r2SCAN gives Na5InGe2 (space group P21/m) an EFG V_zz (In) of -28.3 ×10²¹ V/m², an In-site field-gradient asymmetry parameter of 0.04, a magnitude of the In quadrupole coupling constant of 528 MHz and a highest pure quadrupole resonance frequency of indium of 88.0 MHz.
r2SCAN predicts that Ge2 Pt1 Y3 Zn3 (space group P-62m) has an EFG V_zz (Y) of 1.81 ×10²¹ V/m², an Y-site field-gradient asymmetry parameter of 0.79, an EFG V_zz (Zn) of -5.00 ×10²¹ V/m², a Zn-site field-gradient asymmetry parameter of 0.56, a magnitude of the Zn quadrupole coupling constant of 14.8 MHz and a highest pure quadrupole resonance frequency of zinc of 4.20 MHz.
r2SCAN gives Cs3 F5 O1 Ti1 (space group I4mm) an EFG V_zz (Ti) of -6.97 ×10²¹ V/m², a Ti-site field-gradient asymmetry parameter of 0.00, a magnitude of the Ti quadrupole coupling constant of 41.6 MHz, a highest pure quadrupole resonance frequency of titanium of 8.92 MHz, an EFG V_zz (O) of -3.01 ×10²¹ V/m² and an O-site field-gradient asymmetry parameter of 0.00.
r²SCAN+U+rVV10 gives Co1 Cs1 I4 Li1 (space group P2_1/m) an EFG V_zz (Cs) of -1.11 ×10²¹ V/m², a Cs-site field-gradient asymmetry parameter of 0.47, a magnitude of the Cs quadrupole coupling constant of 0.092 MHz, a highest pure quadrupole resonance frequency of cesium of 0.019 MHz, an EFG V_zz (Li) of -0.008 ×10²¹ V/m² and a Li-site field-gradient asymmetry parameter of 0.92.
r2SCAN gives Al1 Rh4 Zn2 Zr1 (space group P4/mmm) an EFG V_zz (Al) of 0.10 ×10²¹ V/m², an Al-site field-gradient asymmetry parameter of 0.00, a magnitude of the Al quadrupole coupling constant of 0.368 MHz and a highest pure quadrupole resonance frequency of aluminum of 0.110 MHz.
r²SCAN+rVV10 gives Na2PbCl6 (sodium hexachloroplumbate) (space group R-3) an EFG V_zz (Cl) of 17.8 ×10²¹ V/m², a Cl-site field-gradient asymmetry parameter of 0.04, a magnitude of the Cl quadrupole coupling constant of 35.2 MHz and a highest pure quadrupole resonance frequency of chlorine of 17.6 MHz.
r2SCAN predicts that ZrFe5P3 (space group Pnma) has an EFG V_zz (Zr) of -2.22 ×10²¹ V/m², a Zr-site field-gradient asymmetry parameter of 0.48, a magnitude of the Zr quadrupole coupling constant of 9.47 MHz and a highest pure quadrupole resonance frequency of zirconium of 2.73 MHz.
r2SCAN gives Ag2 In1 Sc2 (space group P4/mbm) an EFG V_zz (In) of 9.84 ×10²¹ V/m², an In-site field-gradient asymmetry parameter of 0.00, a magnitude of the In quadrupole coupling constant of 184 MHz and a highest pure quadrupole resonance frequency of indium of 30.6 MHz.
r²SCAN+U gives Al1 Cu1 Fe1 O4 (space group C222_1) an EFG V_zz (Cu) of -19.6 ×10²¹ V/m², a Cu-site field-gradient asymmetry parameter of 0.51, a magnitude of the Cu quadrupole coupling constant of 104 MHz, a highest pure quadrupole resonance frequency of copper of 54.4 MHz, an EFG V_zz (Fe) of 5.62 ×10²¹ V/m² and a Fe-site field-gradient asymmetry parameter of 0.20.
r2SCAN gives Ag1 Ca1 F1 Se1 (space group P4/nmm) an EFG V_zz (Ag) of -2.01 ×10²¹ V/m², an Ag-site field-gradient asymmetry parameter of 0.00, an EFG V_zz (Ca) of 1.54 ×10²¹ V/m², a Ca-site field-gradient asymmetry parameter of 0.00, a magnitude of the Ca quadrupole coupling constant of 1.52 MHz and a highest pure quadrupole resonance frequency of calcium of 0.326 MHz.
r²SCAN+U gives Cu1 F6 Ga1 Tl1 (space group C2) an EFG V_zz (Tl) of -7.60 ×10²¹ V/m², a Tl-site field-gradient asymmetry parameter of 0.34, an EFG V_zz (Cu) of -26.7 ×10²¹ V/m², a Cu-site field-gradient asymmetry parameter of 0.08, a magnitude of the Cu quadrupole coupling constant of 142 MHz and a highest pure quadrupole resonance frequency of copper of 71.0 MHz.
r2SCAN gives C2 N1 Zr3 (space group C2/c) an EFG V_zz (N) of 0.29 ×10²¹ V/m², a N-site field-gradient asymmetry parameter of 0.04, a magnitude of the N quadrupole coupling constant of 0.144 MHz and a highest pure quadrupole resonance frequency of nitrogen of 0.109 MHz.